Calculated properties

crystal & symmetry & case & theory & result \\
\hline
W$_3$VCN & Imm2 & +1.5% biaxial strain parallel to (010) & r2SCAN meta-GGA & longest distance from C to its first shell of neighbours 2.140 Å; strain normal to the (010) plane -0.575 % \\
Y$_2$C$_3$N$_6$ & C2/m & -1.5% biaxial strain parallel to (001) & HSE06 hybrid DFT & longest distance from C to its first shell of neighbours 1.238 Å; strain normal to the (001) plane 0.537 % \\
Ti$_6$Al$_3$C$_2$N & Cm & -1.2% biaxial strain parallel to (010) & r2SCAN meta-GGA & longest distance from C to its first shell of neighbours 2.102 Å; strain normal to the (010) plane 0.567 % \\
Ta$_6$C$_5$ & C2/m & -2% biaxial strain parallel to (001) & r2SCAN meta-GGA & longest distance from C to its first shell of neighbours 2.231 Å; strain normal to the (001) plane 1.532 % \\